MS0 gives a (100)-oriented surface of In5GaP6 in C2, #5 (12.3 Å film) a computed E_gap of 1.59 eV. AM05 predicts that a neutral I_Mg center in Li2MgI4 in Cmmm, #65 (42-atom cell, from the pure elements) (remark: doubtful: it includes the strain energy of another functional's geometry) has a ΔEf of 4.97 eV.